Within GGA-PBE, intermetallic Fe3Pt3PdNi5 in Pm, No. 6 (+1.5% uniaxial strain along [100], other dimensions held) is found to have a density of states within about 0.4 eV of the Fermi level of 0.947 states/eV per atom, a spin polarisation near the Fermi level of -54.65 %, a largest spin moment on one atom of 3.100 μB, an energy relative to the unstrained cell of 2.624 meV/atom and a uniaxial stress, positive in tension of 4.524 GPa.
Within r2SCAN meta-GGA, Sn2GeSiS8 in Pmmm, No. 47 is found to have a density of states within about 0.4 eV of the Fermi level of 0.100 states/eV per atom.
AlGaNAs in Pm was studied in GGA-PBEsol, where its density of states within about 0.4 eV of the Fermi level equals 0.110 states/eV per atom.
Within GGA-PBE, Zr2CN in Pmmm is found to have a density of states within about 0.4 eV of the Fermi level of 0.264 states/eV per atom and an energy relative to the C2/m order of -0.085 meV/atom.
chromium nickel boride (CrNi2B3) in Amm2, No. 38 was studied in SCAN, where its density of states within about 0.4 eV of the Fermi level equals 0.470 states/eV per atom.
lithium titanium oxide (LiTi8O13) in R-3, No. 148 was studied in GGA-PBEsol, where its density of states within about 0.4 eV of the Fermi level equals 0.295 states/eV per atom.
Within GFN1-xTB (tight binding), WZr3S2Se6 in P3m1 (remark: doubtful: it relaxed to a cell whose proportions differ from the given one's by over 8%) is found to have a density of states within about 0.4 eV of the Fermi level of 0.420 states/eV per atom.
tantalum niobium tungsten sulfide (TaNbW2S8) in P-6m2, No. 187 (on the lattice of TaNbW2Se8) was studied in WC (remark: doubtful), where its density of states within about 0.4 eV of the Fermi level equals 0.355 states/eV per atom.
Sn2Si6C7Ge in P3m1, No. 156 (-3% biaxial strain in the (0001) plane, other dimensions held) was studied in GGA-PBEsol, where its density of states within about 0.4 eV of the Fermi level equals 0.137 states/eV per atom, its energy relative to the unstrained cell equals 29.97 meV/atom and its mean in-plane stress, positive in tension equals -13.42 GPa.
Ce in Im-3m, No. 229 was studied in DFT-LDA, where its density of states within about 0.4 eV of the Fermi level equals 3.849 states/eV per atom and its energy relative to the fcc structure equals 247.3 meV/atom.
Within DFT-LDA, Y2C3 in I-43d (+2.25% biaxial strain in the (001) plane, other dimensions held) is found to have a density of states within about 0.4 eV of the Fermi level of 0.359 states/eV per atom.
Within DFT-LDA, zirconium aluminum nitride (Zr4AlN3) in P6_3/mmc, No. 194 (at 7.5 GPa) is found to have a density of states within about 0.4 eV of the Fermi level of 0.244 states/eV per atom.
Within GGA-PBE, Ti6VC2N5 in R3m (+1.5% biaxial strain in the (0001) plane, other dimensions held) is found to have a density of states within about 0.4 eV of the Fermi level of 0.407 states/eV per atom.
cesium potassium tungsten fluoride (CsKWF6) in I-4m2, No. 119 was studied in GGA-PBEsol (remark: doubtful), where its density of states within about 0.4 eV of the Fermi level equals 0.845 states/eV per atom.
Within GGA-PBEsol, titanium vanadium niobium silicide (TiV2NbSi8) in Pmm2, No. 25 is found to have a density of states within about 0.4 eV of the Fermi level of 0.528 states/eV per atom.
molybdenum vanadium sulfide (Mo3VS8) in Pmm2, No. 25 (+1% biaxial strain in the (010) plane) was studied in GFN1-xTB (tight binding) (remark: doubtful: it relaxed to a cell whose proportions differ from the given one's by over 8%), where its density of states within about 0.4 eV of the Fermi level equals 0.486 states/eV per atom, its energy relative to the unstrained cell equals 1.827 meV/atom and its mean in-plane stress, positive in tension equals 1.534 GPa.
Within DFT-LDA, MoReS3Se in Pmm2, No. 25 is found to have a density of states within about 0.4 eV of the Fermi level of 0.435 states/eV per atom.
Within PBE+D3(BJ), Mo3ReS4Se4 in P-6m2 (+2% biaxial strain in the (0001) plane) is found to have a density of states within about 0.4 eV of the Fermi level of 0.240 states/eV per atom, a spin polarisation near the Fermi level of 6.75 %, an energy relative to the unstrained cell of 8.605 meV/atom and a mean in-plane stress, positive in tension of 3.849 GPa.
Within DFT-LDA, AuAg9In2 in Cmmm (at 6 GPa) is found to have a density of states within about 0.4 eV of the Fermi level of 0.281 states/eV per atom.
MgMn2Se4 in Fd-3m (no spin) was studied in r2SCAN meta-GGA (remark: doubtful), where its density of states within about 0.4 eV of the Fermi level equals 1.577 states/eV per atom.
Within PBE+D3(BJ), La3In4Ge in I4/mcm (-0.75% biaxial strain in the (110) plane) is found to have a density of states within about 0.4 eV of the Fermi level of 0.572 states/eV per atom.
Within DFT-LDA, thiospinel FeNi2S4 (+1.5% biaxial strain in the (111) plane) is found to have a density of states within about 0.4 eV of the Fermi level of 0.557 states/eV per atom.
intermetallic WCoNi2 in Pmmm, No. 47 was studied in GGA-PBEsol (remark: not the ground state), where its density of states within about 0.4 eV of the Fermi level equals 1.186 states/eV per atom and its largest spin moment on one atom equals 0.765 μB.
Within GGA-PBE, intermetallic MnFePtNi5 in Amm2, No. 38 is found to have a density of states within about 0.4 eV of the Fermi level of 0.817 states/eV per atom, a spin polarisation near the Fermi level of -27.64 % and a largest spin moment on one atom of 3.438 μB.
Within GGA-PBE, hafnium tungsten oxide (HfWO4) in Pmn2_1, No. 31 (at 2 GPa) is found to have a density of states within about 0.4 eV of the Fermi level of 0.336 states/eV per atom.
Within r2SCAN meta-GGA, hafnium niobium oxide (HfNb3O8) in C222, No. 21 is found to have a density of states within about 0.4 eV of the Fermi level of 0.425 states/eV per atom.
intermetallic Ti2Ni in Fd-3m, No. 227 (at 1.5 GPa) was studied in WC (remark: doubtful: the average over energy may be far from the value at the Fermi level itself, and can even change the other way), where its density of states within about 0.4 eV of the Fermi level equals 1.458 states/eV per atom.
Within GGA-PBE, calcium gallium manganese oxide (Ca4Ga2Mn2O11) in P4/mmm, No. 123 (remark: not the ground state) is found to have a density of states within about 0.4 eV of the Fermi level of 0.067 states/eV per atom, a spin polarisation near the Fermi level of 85.66 % and a largest spin moment on one atom of 2.267 μB.
tantalum niobium carbide (Ta2NbC3) in Pmc2_1, No. 26 was studied in GGA-PBE, where its density of states within about 0.4 eV of the Fermi level equals 0.445 states/eV per atom.
TiNbGeSi3 in C222, No. 21 was studied in GGA-PBEsol, where its density of states within about 0.4 eV of the Fermi level equals 0.291 states/eV per atom.
Within r2SCAN meta-GGA, ordered Hf0.125Ti0.875Si in Fmmm, No. 69 is found to have a density of states within about 0.4 eV of the Fermi level of 0.544 states/eV per atom.
ordered Hf0.25Zr0.75N in P-3m1, No. 164 (P-3m1 order with 25% unlike pairs) was studied in GGA-PBEsol, where its density of states within about 0.4 eV of the Fermi level equals 0.259 states/eV per atom.